Computed values

- low-density a-InGaZnO4 (ρ = 4.75 g/cm³), O atom (neighbours Ga at 1.85 Å (which has 4 O), Ga at 1.91 Å (4 O), In at 2.32 Å (6 O); 3.11 Å from the defect) at an O vacancy with one H 4.1 Å away (charge 0; as H on metal; the missing O was bonded to 1 In and 2 Ga; the metals nearest to the vacant site are In at 1.7 Å, Ga at 2.3 Å, Zn at 2.3 Å, Zn at 3.8 Å and Ga at 3.8 Å): HSE06 on r2SCAN geometries (remark: a learned potential made the glass; this form is never the stable one in HSE06) s-channel spin population in the atom's projector augmented-wave sphere 0.008 electrons, p contribution to the atom's net spin in its projector augmented-wave (PAW) sphere 0.048 electrons